{"compound": "TbAgS2", "space_group": "P-421m", "method": "PBEsol, harmonic", "PBEsol ⟨F⟩ of Ag [N/m]": 50}